Computed values

bare Ru(0001), reaction Al(iBu)3 → C12H26Al* + H* (by C-H scission; Al(iBu)3 = triisobutylaluminium) at a full inhibitor layer of butanethiol (bound by BuSH → C4H9S* + ½ H2; 5.7 per nm²), 1.57 nm² cell, gas at 10 Pa by transition-state theory on r2SCAN+rVV10 (remark: not checked against measurements; from a constrained structure, not a true saddle; the final products' energy is unknown; the inhibitors move aside, over an unknown barrier; with estimated vibrations) => log10 of the net turnover frequency in s⁻¹ at 150 °C, neglecting competing reactions -34.8, log10 of the net turnover frequency in s⁻¹ at 250 °C, neglecting competing reactions -28.7, log10 of the net turnover frequency in s⁻¹ at 350 °C, neglecting competing reactions -24.4
clean CoSi₂(111) whose top three atomic planes are Si, Co and Si, in that order, MoCl5 adsorbed on a full inhibitor layer of (dimethylamino)trimethylsilane (bound by SiMe3(NMe2) → SiC5H14N* + H*; 2.7 per nm²), less one molecule per cell,, simulation cell cross-section 1.10 nm² by transition-state theory on rev-vdW-DF2//r2SCAN+rVV10 (remark: not checked against measurements; the adsorbed precursor is ionized, so this holds only at about one per cell; with estimated vibrations) => kB T² d ln k_des/dT for molecular desorption at 400 °C 1.11 eV, log10 of the rate coefficient for molecular desorption in s⁻¹ at 250 °C 6.1, log10 of the rate coefficient for molecular desorption in s⁻¹ at 400 °C 8.5, log10 of the rate coefficient for molecular desorption in s⁻¹ at 550 °C 10.0
hydroxylated monoclinic ZrO2(-111), with 4.5 bridging OH per nm², reaction [C4H9S]* + Zr(NMe2)4 → NMe2* + [C4H9S]Zr(NMe2)3 (Zr(NMe2)4 = tetrakis(dimethylamido)zirconium) at a full inhibitor layer of butanethiol (bound by BuSH + OH* → C4H9S* + H2O; 3.0 per nm²), 1.33 nm² cell by HSE06-D3(BJ)//r2SCAN+rVV10 (remark: not checked against measurements) => E(separated products) − E(separated reactants) 0.88 eV
clean TiN(100), reaction Mo(cht)(CO)3 → Mo(cht)(CO)2* + CO* (Mo(cht)(CO)3 = tricarbonyl(cycloheptatriene)molybdenum) at a full inhibitor layer of trimethoxy(propyl)silane (bound by Si(nPr)(OMe)3 → SiC5H13O2* + CH3O*; 1.7 per nm²), simulation cell cross-section 1.78 nm² by r2SCAN+rVV10 => length of the reacting Mo–C bond in the transition-state structure 2.87 Å, length of the reacting C–Ti bond in the transition-state structure 2.22 Å
W(110), with half a layer of O in threefold hollows (2×1), bis(ethylcyclopentadienyl)ruthenium adsorbed on a full inhibitor layer of (dimethylamino)trimethylsilane (bound by SiMe3(NMe2) → SiC3H9* + C2H6N*; 1.2 per nm²), 1.70 nm² cell by transition-state theory on rev-vdW-DF2//r2SCAN+rVV10 (remark: not checked against measurements; with estimated vibrations) => kB T² d ln k_des/dT for molecular desorption at 250 °C 0.83 eV, log10 of the rate coefficient for molecular desorption in s⁻¹ at 150 °C 8.4, log10 of the rate coefficient for molecular desorption in s⁻¹ at 250 °C 10.3, log10 of the rate coefficient for molecular desorption in s⁻¹ at 350 °C 11.6
noncrystalline SiO₂ with a surface Si-CH₃ concentration of 4.1 per nm², reaction Mo(PhEt)2 → Mo(PhEt)* + PhEt (Mo(PhEt)2 = bis(ethylbenzene)molybdenum), simulation cell cross-section 1.45 nm² by rev-vdW-DF2//r2SCAN+rVV10 (remark: r2SCAN+rVV10 missed its lab check on barriers; a higher saddle may lie on the way; a lower path may exist; an unconfirmed saddle; may include the release of crowding strain; one patch of a glass that a learned potential made; the slab may have a lower form) => surface reaction barrier starting from the adsorbed state 1.67 eV, saddle-point energy relative to the isolated reactants 1.03 eV
native oxide of Co metal (wurtzite CoO(0001) model, 5.7 bridging OH groups per nm²), reaction O-H* + MoO2Cl2 → O-MoO2Cl* + HCl at a full inhibitor layer of butylphosphonic acid (bound by BuPO3H2 → PC4H10O3* + H*; 2.8 per nm²), less one molecule per cell,, 1.40 nm² supercell, gas pressure 10 Pa by transition-state theory on HSE06-D3(BJ)//r2SCAN+rVV10 (remark: not checked against measurements; with estimated vibrations) => Arrhenius activation energy for reaction from the adsorbed state (400 °C) 0.69 eV, log10 of the forward rate constant from the adsorbed state (s⁻¹) at 400 °C 7.2, log10(k_rev/s⁻¹) at 400 °C 11.2, log10 of the reactive sticking coefficient at 400 °C 0.0
clean Cu(111), reaction C2H5S* → C2H5* + S* at a full inhibitor layer of diethyl disulfide (bound by Et2S2 → 2 C2H5S*; 2.7 per nm²), simulation cell cross-section 1.48 nm² by transition-state theory on r2SCAN+rVV10 (remark: this method missed its lab check on layers' densities and losses; the products may lie far above their lowest places; with estimated vibrations) => log10(k_rev/s⁻¹) at 250 °C 4.4
amorphous HfO₂ with 6.7 OH/nm², tetraisopropoxohafnium adsorbed on a full inhibitor layer of acetic acid (bound by AcOH + OH* → C2H3O2* + H2O; 6.7 per nm²), less one molecule per cell,, simulation cell cross-section 1.19 nm² by optB88-vdW//r2SCAN+rVV10 (remark: not checked against measurements; a better pose may have been missed; crowded by its periodic images; one patch of a glass that a learned potential made) => non-dissociative adsorption energy (negative if bound) -1.24 eV
clean NiAl(110), tetrakis(dimethylamido)hafnium adsorbed on a full inhibitor layer of butanethiol (bound by BuSH → C4H9S* + ½ H2; 6.5 per nm²), 0.92 nm² supercell, gas pressure 10 Pa by transition-state theory on r2SCAN+rVV10 (remark: not checked against measurements; crowded by its periodic images; with estimated vibrations) => log10 of the equilibrium fractional coverage by the intact molecule at 250 °C, ignoring reactions -10.2
amorphous MoO3 with 4.1 OH per nm² (a model of molybdenum's native oxide), carrying the product of O-H* + Mo(NMe2)4 → O-Mo(NMe2)3* + HNMe2, reaction Mo(NMe2)3* + H2 → MoH(NMe2)2* + HNMe2, simulation cell cross-section 1.46 nm² by r2SCAN+rVV10 (remark: a structure isn't fully relaxed; its electronic state is in doubt; one patch of a glass that a learned potential made; the precursor's own reaction is doubtful) => r(Mo–H) for the bond formed, product structure 1.73 Å
Si₀.₅Ge₀.₅(100)-(2×1) with the dangling bond of each dimer atom saturated by one H, reaction Ru(dmbd)(CO)3 → Ru(dmbd)(CO)2* + CO (Ru(dmbd)(CO)3 = tricarbonyl(2,3-dimethylbutadiene)ruthenium), 1.22 nm² supercell, gas pressure 10 Pa by transition-state theory on rev-vdW-DF2//r2SCAN+rVV10 (remark: not checked against measurements; one random arrangement of the alloy; with estimated vibrations) => Ea,des of the gaseous product at 250 °C (Arrhenius) 0.06 eV, log10 k in s⁻¹ for the product desorption step at 250 °C 11.9
bare TaN(100) (cubic, distorted), reaction MoO2(acac)2 → C10H13MoO6* + H* (by C-H scission, on the surface's metal atoms; MoO2(acac)2 = bis(acetylacetonato)dioxomolybdenum), simulation cell cross-section 1.54 nm² by r2SCAN+rVV10 (remark: this method missed its lab check on barriers; a structure isn't fully relaxed; crowded by its periodic images; its electronic state is in doubt; other bonds change too; the ideal slab's distortion is peculiar to this cell) => saddle-point energy relative to the isolated reactants -7.63 eV
hydroxylated (0001) surface of hexagonal La₂O₃ with 10.0 OH groups per nm², reaction HfCl4 → HfCl3* + Cl* at a full inhibitor layer of butanethiol (bound by BuSH + OH* → C4H9S* + H2O; 5.8 per nm²), less one molecule per cell,, 1.20 nm² supercell, gas pressure 10 Pa by transition-state theory on rev-vdW-DF2//r2SCAN+rVV10 (remark: not checked against measurements; from a constrained structure, not a true saddle; other bonds change too; the inhibitors move aside, over an unknown barrier; the slab has a lower form; the surface has many forms, and lower ones may exist; the top may be a constrained point on the way into the layer; with estimated vibrations) => log10 of the forward rate constant from the adsorbed state (s⁻¹) at 250 °C 4.0
amorphous RuO₂ film on Ru(0001) bearing 3.8 OH/nm² (model of the native oxide on Ru), reaction O-H* + Mo(NMe2)4 → O-Mo(NMe2)3* + HNMe2 (Mo(NMe2)4 = tetrakis(dimethylamido)molybdenum), simulation cell cross-section 1.57 nm² by r2SCAN+rVV10 (remark: one patch of a glass that a learned potential made) => transition-state Bader charge of the reacting H atom 0.58 e, transition-state Bader charge of the reacting Mo atom 2.42 e, transition-state Bader charge of the reacting N atom -1.15 e
(0001)-oriented wurtzite ZnO with a hydroxyl-terminated surface carrying 5.6 bridged OH groups/nm², reaction O-H* + Ru(EtCp)2 → O-Ru(EtCp)* + EtCpH (Ru(EtCp)2 = bis(ethylcyclopentadienyl)ruthenium) at a full inhibitor layer of aniline (bound by aniline + OH* → C6H6N* + H2O; 4.9 per nm²), 1.44 nm² supercell, gas pressure 10 Pa by transition-state theory on optB88-vdW//r2SCAN+rVV10 (remark: not checked against measurements; from a constrained structure, not a true saddle; the final products' energy is unknown; the polar slab has an unscreened field; with estimated vibrations) => log10 of the net turnover frequency in s⁻¹ at 150 °C, neglecting competing reactions -105.6, log10 of the net turnover frequency in s⁻¹ at 250 °C, neglecting competing reactions -85.7, log10 of the net turnover frequency in s⁻¹ at 350 °C, neglecting competing reactions -72.1
clean Pt(111), reaction HfCl4 → HfCl3* + Cl* at a full inhibitor layer of pyridine (bound by pyridine → C5H4N* + ½ H2; 4.2 per nm²), simulation cell cross-section 1.67 nm² by r2SCAN+rVV10 (remark: the inhibitors move aside, over an unknown barrier) => length of the reacting Hf–Cl bond in the transition-state structure 3.20 Å, length of the reacting Cl–Pt bond in the transition-state structure 2.48 Å
bare Cu(111) versus α-cristobalite SiO2(101) with 4.9 NH2 per nm², initial uptake of methoxo(methyl)bis(methylcyclopentadienyl)hafnium with no inhibitor, partial pressure of the precursor: 10 Pa by transition-state theory on optB88-vdW//r2SCAN+rVV10 (no better than guessing on published processes) (remark: r2SCAN+rVV10 missed its lab check on sticking probabilities; first steps on ideal surfaces, not a film's selectivity; the limits are for a further step that takes 1 s or no time; the slab has a lower form; this approach missed its lab check on selectivity; uptake on Cu(111) may be too high) => lower limit of log10 of the uptake rate on Cu(111) over that on aminated cristobalite (150 °C) 0.3, lower limit of log10 of the uptake rate on Cu(111) over that on aminated cristobalite (250 °C) 0.4, lower limit of log10 of the uptake rate on Cu(111) over that on aminated cristobalite (350 °C) 0.6, upper limit of log10 of the uptake rate on Cu(111) over that on aminated cristobalite (150 °C) 8.5, upper limit of log10 of the uptake rate on Cu(111) over that on aminated cristobalite (250 °C) 7.1, upper limit of log10 of the uptake rate on Cu(111) over that on aminated cristobalite (350 °C) 6.2
a-Si₃N₄ surface bearing 4.3 NH₂ groups and 4.3 NH groups per nm², reaction NH2* + HexSH → C6H13S* + NH3 (HexSH = hexanethiol), 1.16 nm² supercell, gas pressure 10 Pa by transition-state theory on ωB97M-V//r2SCAN+rVV10 (remark: r2SCAN+rVV10 missed its lab check on sticking probabilities; its edge-sharing tetrahedra may be unusually reactive; one patch of a glass that a learned potential made; the slab has a lower form) => log10(k_rev/s⁻¹) at 250 °C 0.8
Si(100)-(2×1), with one H on each dimer atom, MoOCl4 adsorbed, 1.18 nm² cell by transition-state theory on HSE06-D3(BJ)//r2SCAN+rVV10 (remark: not checked against measurements; an electron probably moves on adsorption; its electronic state is in doubt) => kB T² d ln k_des/dT for molecular desorption at 250 °C 0.76 eV, log10 of the rate coefficient for molecular desorption in s⁻¹ at 150 °C 7.5, log10 of the rate coefficient for molecular desorption in s⁻¹ at 250 °C 9.3, log10 of the rate coefficient for molecular desorption in s⁻¹ at 350 °C 10.5, log10 of the rate coefficient for molecular desorption in s⁻¹ at 450 °C 11.3
Cu₂O(100) with 5.6 bridging OH per nm² (a model of copper's native oxide), carrying the product of O-H* + MoO₂Br₂ → O-MoO₂Br* + HBr, reaction MoO2Br* + H2 → MoHOBr(OH)*, 1.43 nm² supercell, gas pressure 10 Pa by transition-state theory on HSE06-D3(BJ)//r2SCAN+rVV10 (remark: not checked against measurements; a lower path may exist; its electronic state is in doubt; the path was followed in a higher electronic state; the product can fall back, so it assumes a further step that takes 1 s; with estimated vibrations) => log10 of the net turnover frequency in s⁻¹ at 150 °C, neglecting competing reactions -16.7, log10 of the net turnover frequency in s⁻¹ at 250 °C, neglecting competing reactions -15.7, log10 of the net turnover frequency in s⁻¹ at 350 °C, neglecting competing reactions -15.0, log10 of the net turnover frequency in s⁻¹ at 450 °C, neglecting competing reactions -14.5
Si(110) fully terminated by H, one per topmost Si atom, versus a-SiO₂ bearing 4.1 OH nm⁻², initial uptake of tricarbonyl(trimethylenemethane)ruthenium with no inhibitor, partial pressure of the precursor: 10 Pa by transition-state theory on HSE06-D3(BJ)//r2SCAN+rVV10 (no better than guessing on published processes) (remark: r2SCAN+rVV10 missed its lab check on sticking probabilities; first steps on ideal surfaces, not a film's selectivity; one patch of a glass that a learned potential made; the reference surface relaxed to a lower form; the slab has a lower form; this approach missed its lab check on selectivity) => log10(rate on H-terminated Si(110) / rate on SiO₂) at 150 °C -11.3
H-terminated Co(0001) with one H atom in every fcc hollow, reaction Ru(tmm)(CO)3 → C7H5O3Ru* + H* (by C-H scission; Ru(tmm)(CO)3 = tricarbonyl(trimethylenemethane)ruthenium), simulation cell cross-section 0.84 nm² by rev-vdW-DF2//r2SCAN+rVV10 (remark: r2SCAN+rVV10 missed its lab check on barriers) => surface reaction barrier starting from the adsorbed state 2.29 eV, saddle-point energy relative to the isolated reactants 1.88 eV
clean Mo(110), tris(tert-butoxy)(hydroxy)silane adsorbed on a full inhibitor layer of butanethiol (bound by BuSH → C4H9S* + ½ H2; 5.9 per nm²), less one molecule per cell,, 1.54 nm² supercell, gas pressure 10 Pa by transition-state theory on rev-vdW-DF2//r2SCAN+rVV10 (remark: not checked against measurements; with estimated vibrations) => log10 of the equilibrium fractional coverage by the intact molecule at 250 °C, ignoring reactions -10.0